Computed values

formula	case	functional	remark	result
gas-phase oxidative addition of Si$_{2}$H$_{6}$ to Ni(CO)$_{3}$ to form Ni(SiH$_{3}$)$_{2}$(CO)$_{3}$	-	PW6B95-D3(BJ)//ωB97X-D3(BJ)	the same calculation in ωB97M-V missed its lab check on transition metals' reaction enthalpies; the bond is only partly broken in the product	reaction enthalpy at 298 K -20.0 kJ/mol
gas-phase reaction Ni(dmamp)2 + H2O → Ni(OH)(dmamp) + Hdmamp	dmamp: 1-dimethylamino-2-methyl-2-propoxo	ωB97M(2)//PBE0-D3(BJ)	not checked against measurements; far from the other functionals; a ground state's spin is unsure	reaction enthalpy at 298 K 145.8 kJ/mol
gas-phase reaction MoO2I → MoOI + O	-	r²SCAN-D4//PBE0-D3(BJ)	not checked against measurements	reaction enthalpy at 298 K 630.6 kJ/mol
gas-phase ligand exchange Ir(Me-amd)(CO)2 + BH3 → IrH(CO)2 + BH2N(C(CH3)(NCH3))(CH3)	Me-amd: N,N'-dimethylacetamidinate	PW6B95-D3(BJ)//ωB97X-D3(BJ)	not checked against measurements	reaction enthalpy at 298 K 17.2 kJ/mol
gas-phase reaction BH2I → BH2 + I	-	ωB97M(2)//PBE0-D3(BJ)	not checked against measurements	reaction enthalpy at 298 K 362.0 kJ/mol
the gas-phase reaction Ir(EtCp)(chd) → Ir(EtCp) + chd	chd: 1,3-cyclohexadiene	CCSD(T)//PBE0-D3(BJ)	not checked against measurements	reaction enthalpy at 298 K 469.4 kJ/mol
the gas-phase reaction ZnMe(NHiPr) → ZnHMe + HN=CMe2	-	r²SCAN-D4//PBE0-D3(BJ)	not checked against measurements	reaction enthalpy at 298 K 96.2 kJ/mol
the gas-phase reaction Al(CH3CH2CH2CH2)(CH3)2 → Al(C2H4)(CH3)2 + C2H5	-	rev-vdW-DF2//PBE0-D3(BJ)	not checked against measurements	reaction enthalpy at 298 K 292.3 kJ/mol
gas-phase reaction SiH2(NEt2)2 + HF → SiHF(NEt2)2 + H2	-	r²SCAN-D4//PBE0-D3(BJ)	-	reaction enthalpy at 298 K -156.4 kJ/mol
gas-phase reaction Hf(CH3)2Cp2 + Si(O)(OSiH3)2 → Hf(OSi(CH3)(OSiH3)2)(CH3)Cp2	second reactant: a molecular model of a silanone, which is an Si=O; surface modeled: silica	r²SCAN-D4//ωB97X-D3(BJ)	not checked against measurements	reaction enthalpy at 298 K -392.2 kJ/mol
abstraction Pt(CH$_{3}$)$_{2}$(CO)$_{2}$(g) + H(g) → Pt(CH$_{2}$)(CH$_{3}$)(CO)$_{2}$(g) + H$_{2}$(g)	-	r²SCAN-D4//ωB97X-D3(BJ)	the same calculation in ωB97M-V missed its lab check on transition metals' reaction enthalpies	reaction enthalpy at 298 K -41.6 kJ/mol
gas-phase ligand exchange Ir(EtCp)(chd) + AlCl3 → Ir(chd)Cl + Al(EtCp)Cl2	chd: 1,3-cyclohexadiene	ωB97M-V//ωB97X-D3(BJ)	not checked against measurements	reaction enthalpy at 298 K 158.6 kJ/mol; Gibbs energy of reaction at 100 °C and 1 bar 147.8 kJ/mol; Gibbs energy of reaction at 200 °C and 1 bar 145.2 kJ/mol; Gibbs energy of reaction at 300 °C and 1 bar 142.7 kJ/mol; Gibbs energy of reaction at 400 °C and 1 bar 140.2 kJ/mol